We ran HSE06@PBE on BaMg₂Sb₂ [P3̄m1] and found that its calculated band gap is 1.37 eV.

We ran MACE-MPA-0 (machine-learned potential) on RuGe₂ [I4/mmm] (remark: without LO-TO splitting) and found that its highest zone-center phonon frequency is 200 cm⁻¹.